First-principles data

Task: estimate the HSE06 ΔSCF on r2SCAN geometries result for the V_Zr-V_O associate in zircon-type ZrSiO4 (charge -2, atom: Zr with 7 O at 1.98 to 2.44 Å, 2.3 Å from the defect) (remark: such values missed their lab check, which had only other elements).
Answer: Zr 3d binding energy shift with respect to the pristine bulk -0.37 eV

Q: What does r2SCAN give for an In atom (bonded to 5 O at 2.05 to 2.31 Å) in amorphous In-Ga-Zn oxide (In:Ga:Zn = 3:1:2) (defect-free, quenched sample 1) (remark: such values missed their lab check, which had only other elements; a learned potential made the glass)?
A: The ¹¹⁵In C_Q is -206 MHz and the quadrupolar asymmetry is 0.39.

Q: What does ωB97M-V//ωB97X-D3(BJ) give for gaseous Zn(OEt) (name: ethoxozinc)?
A: The Zn 4s AO contribution to the excess-electron MO (optimized anion) is 65 %, the O 2p AO contribution to the excess-electron MO (optimized anion) is 20 %, the residual weight of the relaxed anion's extra-electron orbital after projecting out the occupied free-atom shells is 9 % and the RMS radius of the excess-electron orbital in the relaxed anion is 2.1 Å.

Q: What does ωB97M-V//r2SCAN+rVV10 give for the reaction [C2H3O2]* + MoOF4 → F* + [C2H3O2]MoOF3 at a full inhibitor layer of acetic acid (bound by AcOH + OH* → C2H3O2* + H2O; 3.4 per nm²), less one molecule per cell, on amorphous SiO2 with 4.1 OH per nm² (1.45 nm² cell) (remark: not checked against measurements; one patch of a glass that a learned potential made; the slab has a lower form)?
A: The ΔE_rxn (separated reactants → adsorbed products) is -1.02 eV and the overall reaction energy, separated reactants to separated products is -0.19 eV.